First-principles data

DFT-r2SCAN predicts that a Si dangling bond (backed by two C and one N) with added O near the interface of nitrided SiO2 on 4H-SiC(11-20) (0.7 Å into the 4H-SiC from interface 2) (remark: one site in one model; one charge is only metastable; a lower structure may be missing; the passivant also bonds to other atoms; the same calculation in HSE06 missed its lab check) has a transition level above valence band of 4H-SiC (+1/0) of -1.24 eV.